| Formula | Space group | Case | Functional | Remark | Distance from the Mo atom to its nearest neighbour, Se (charge +3) [Å] | Displacement of the Mo atom from the lattice site (charge +3) [Å] | Distance from the Mo atom to its nearest neighbour, Se (charge +2) [Å] | Displacement of the Mo atom from the lattice site (charge +2) [Å] | Distance from the Mo atom to its nearest neighbour, Se (charge 0) [Å] | Displacement of the Mo atom from the lattice site (charge 0) [Å] |
|---|---|---|---|---|---|---|---|---|---|---|
| orthorhombic Sb2Se3 | Pnma | Mo on Sb's site, on the 4c site with 5 Se neighbours at a mean 2.84 Å | r2SCAN+rVV10 | this charge state isn't settled | 2.28 | 0.70 | 2.28 | 0.77 | 2.48 | 0.28 |